r2SCAN+D3(BJ)+SOC predicts that Nb2TaS6H3 (Cm, no. 8) has a harmonic average of the effective mass of holes over crystal directions of 0.883 m₀.
SOGGA gives Cs2K2ZnP2 (R-3m) a harmonic average of the effective mass of holes over crystal directions of 1.712 m₀, a G_Hill of 8.03 GPa, a Young's modulus E in the Hill approximation of 20.54 GPa, a single-crystal elastic constant C11 of 27.52 GPa and a single-crystal elastic constant C12 of 11.75 GPa.
r²SCAN gives Pb2ZnSe3 (Cc) a harmonic average of the effective mass of holes over crystal directions of 0.544 m₀.
r²SCAN gives CdRbP (P63/mmc, no. 194) a harmonic average of the effective mass of holes over crystal directions of 0.130 m₀.
r²SCAN predicts that Al3PAs2 (Imm2, no. 44) has a harmonic average of the effective mass of holes over crystal directions of 0.299 m₀.
BEEF-vdW predicts that Rb3SbSe4 (I-43m, no. 217) has a harmonic average of the effective mass of holes over crystal directions of 1.763 m₀, a single-crystal elastic constant C11 of 25.62 GPa, a single-crystal elastic constant C12 of 4.46 GPa and a single-crystal elastic constant C44 of -1.29 GPa.
GGA-PBEsol predicts that Ti2PbMgO6 (Pmm2, no. 25) (remark: doubtful) has a harmonic average of the effective mass of holes over crystal directions of 1.705 m₀.
SCAN gives AlAuHf (F-43m, no. 216) a harmonic average of the effective mass of holes over crystal directions of 1.016 m₀.
GGA-PBEsol predicts that AlGaBaS4 (P4/nbm, no. 125) has a harmonic average of the effective mass of holes over crystal directions of 0.688 m₀, a G_Hill of 19.00 GPa, a Young's modulus E in the Hill approximation of 48.24 GPa, a single-crystal elastic constant C11 of 59.37 GPa and a single-crystal elastic constant C12 of 17.46 GPa.
GGA-PBEsol predicts that Al2AuLiS4 (I-4, no. 82) has a harmonic average of the effective mass of holes over crystal directions of 1.524 m₀, a G_Hill of 19.95 GPa, a Young's modulus E in the Hill approximation of 54.16 GPa, a single-crystal elastic constant C11 of 81.90 GPa and a single-crystal elastic constant C12 of 52.87 GPa.
r²SCAN predicts that GaAuSeS (C2, no. 5) has a harmonic average of the effective mass of holes over crystal directions of 0.615 m₀, a highest zone-center phonon frequency of the computed cell of 358.3 cm^-1 and a mixing enthalpy with respect to I-42m AuGaSe2 and I-42m AuGaS2 of -1.622 meV atom⁻¹.
GGA-PBEsol predicts that In2CdZnLi2Se6 (P1, no. 1) has a harmonic average of the effective mass of holes over crystal directions of 0.387 m₀, a G_Hill of 15.27 GPa, a Young's modulus E in the Hill approximation of 40.50 GPa, a highest zone-center phonon frequency of the computed cell of 395.1 cm^-1, a mixing enthalpy with respect to Cm LiCdInSe3 and Cm LiZnInSe3 of 0.988 meV atom⁻¹ and a Poisson's ratio from the Hill-averaged bulk and shear moduli of 0.326.
GGA-PBEsol gives HfZrSn2O8 (Immm) a harmonic average of the effective mass of holes over crystal directions of 1.703 m₀, a G_Hill of 93.37 GPa, a Young's modulus E in the Hill approximation of 242.8 GPa, a highest zone-center phonon frequency of the computed cell of 749.7 cm^-1, a mixing enthalpy with respect to Cmmm HfSnO4 and Cmmm ZrSnO4 of 0.121 meV atom⁻¹ and a Poisson's ratio from the Hill-averaged bulk and shear moduli of 0.300.
r²SCAN gives PbSrNa2Br6 (R3, no. 146) (remark: doubtful) a harmonic average of the effective mass of holes over crystal directions of 2.414 m₀.
AM05 predicts that K2SeS (P63mc) has a harmonic average of the effective mass of holes over crystal directions of 1.047 m₀ and a mixing enthalpy with respect to P63/mmc KS and P63/mmc KSe of 10.13 meV atom⁻¹.
PBEsol+SOC predicts that Cu2NiSiO4 (P2/m) has a harmonic average of the effective mass of holes over crystal directions of 1.776 m₀, a largest atomic spin magnetic moment of 1.485 μB and a largest orbital moment magnitude on any atom of 0.125 μB.